First-principles data

r²SCAN run on Ag3Sn (Fm-3m), (111) surface, ending in half a plane of Sn over Ag finished: mean in-plane tensile surface stress = 2.0 N/m
r²SCAN run on M'-type TaYbO4, (0 0 1) slab, outermost layer half a plane of O, subsurface O, YbTa, O and 2 O finished: magnetic moment within the atomic spheres of the uppermost Yb atoms = 0.89 Bohr magnetons
r2SCAN with HSE06 band edges run on SnRhS (P2_1/c, No. 14), Sn-site vacancy, Δμ at the growth limit of lowest defect ΔHf finished: defect formation energy of the +2 charge state for EF at the valence band edge = 2.96 eV, defect formation energy of the +1 charge state for EF at the valence band edge = 2.81 eV, defect formation energy of the 0 charge state for EF at the valence band edge = 2.57 eV, defect formation energy of the -1 charge state for EF at the valence band edge = 2.79 eV, defect formation energy of the -2 charge state for EF at the valence band edge = 3.36 eV, defect formation energy of the -3 charge state for EF at the valence band edge = 4.04 eV
r2SCAN+rVV10 with HSE06 band edges run on Nb2Se9 (P-1), N on Se's site, site 2i at 0.08 0.84 0.17 finished: emission bandwidth at room temperature for hole capture by a center of charge -1 = 0.33 eV
PBE0 run on zincite (ZnO), Li on the Zn site adjacent to Mg on the Zn site (remark: Li_Zn probably holds its hole too weakly here) finished: pairing energy (Li_Zn (q = -1) + Mg_Zn (q = 0) → (Li_Zn-Mg_Zn) (q = -1), energy cost of separating the pair) = -0.01 eV
r²SCAN run on In2Y4O (I4/mmm, No. 139), (1 0 3) slab, outermost layer half a plane of Y, subsurface In finished: E_surf = 1.2 J/m2
r2SCAN with HSE06 band edges run on NaGaO2 (Pna21), Ga on Na's site (remark: further charges may be stable) finished: E_ZPL (hole capture, initial charge +1) = 3.35 eV, Franck-Condon shift dFC for capture of a hole by a center of charge +1 = 0.76 eV, average phonon energy for hole capture in charge state +1 = 62 meV, lower limit of the Huang-Rhys parameter for hole capture at q = +1 = 12.3, classical barrier for nonradiative hole capture in charge state +1 = 2.22 eV, free-to-bound emission peak (radiative hole capture, initial q = +1) = 2.59 eV
r2SCAN with HSE06 band edges run on alpha-NaSbS2, N on the S site, Δμ at the growth limit of lowest defect ΔHf finished: defect formation energy of the 0 charge state for EF at the valence band edge = 3.08 eV, defect formation energy of the -1 charge state for EF at the valence band edge = 3.10 eV